When a neutral vacancy on the phosphorus sublattice (V_P) in Ga4N3P in No. 160 (32-atom supercell, elemental reference states) is calculated with OFR2 (remark: doubtful: it includes the strain energy of another functional's geometry), the E_form is 0.72 eV.